DFT results

Crystal	System	Functional	Shortest bond from adsorbate O to surface Ir [Å]	Shortest bond from adsorbate C to surface Ir [Å]	Longest O-C bond length within the adsorbate [Å]	C-C bond length within the adsorbate [Å]	C-F bond length within the adsorbate [Å]
CF2C(O)O adsorbed on Ir(111) precovered with 5.8 O per nm²	1.03 nm² cell	rev-vdW-DF2	2.12	2.13	1.29	1.52	1.36